First-principles data

CaZn$_{2}$Al$_{2}$Ge$_{2}$ (space group P$\bar{3}$m1) by r²SCAN -> e-ph-limited resistivity at 300 K, minimised over current direction 24.96 μΩ-cm
MgMn(CN$_{2}$)$_{2}$ (space group R$\bar{3}$m) by r²SCAN -> bulk elastic modulus 105 GPa